First-principles data

Q: What does PBEsol give for inverse Heusler Fe2CoSi [F-43m] ((001)-plane biaxial strain: +3%)?
A: The volume is 10.9 Å³/atom.

Q: What does PBEsol give for Mo2WPt6Cu3 [Cmmm]?
A: The volume is 14.1 Å³/atom.

Q: What does PBEsol give for Pt2Ge3Se5 [R-3m]?
A: The volume is 19.4 Å³/atom.

Q: What does PET-OMat-S (machine-learned potential) give for HfZr2Ni4Ge4 [Immm]?
A: The volume is 15.2 Å³/atom.

Q: What does r2SCAN give for K2HfTaO6 [I4/mmm]?
A: The volume is 13.4 Å³/atom.

Task: estimate the PET-OMat-S (machine-learned potential) result for Co5Ge3 [Cmmm].
Answer: volume 11.7 Å³/atom

Q: What does PET-OMat-S (machine-learned potential) give for Ni3AuSn2 [P6/mmm]?
A: The volume is 17.1 Å³/atom.

Q: What does r2SCAN give for CaGeTe2 [R-3m]?
A: The volume is 30.0 Å³/atom.

Task: estimate the SevenNet-0 (machine-learned potential) result for CuBiO2 [P21/m].
Answer: volume 16.9 Å³/atom

Q: What does r2SCAN give for Zn2GaAl [C2/m] ((001)-plane biaxial strain: -2.4%)?
A: The volume is 15.0 Å³/atom.

Task: estimate the r²SCAN+SOC result for HfZrTaNbSn2 [C2].
Answer: volume 21.0 Å³/atom

Q: What does r²SCAN+D3(BJ) give for CsMg3CdSb3 [Pmm2]?
A: The volume is 31.5 Å³/atom.